First-principles data

monoclinic ordered WS1.5Se0.5 (Cm, monoclinic) | optB88-vdW | average volume per atom: 19.1 Å³/atom